## Co4Al11 (P-1)
r²SCAN results
Co–Al nearest-neighbor distance: 2.29 Å